{"formula": "Sb3AlSe2S2Te2", "sg": "Cm, no. 8", "xc": "r2SCAN+D3(BJ)", "⟨d⟩ from the Al site to its 4 NNs [Å]": 2.385}
{"formula": "AlFrS2", "sg": "C2/c, no. 15", "xc": "r²SCAN", "⟨d⟩ from the Al site to its 4 NNs [Å]": 2.257}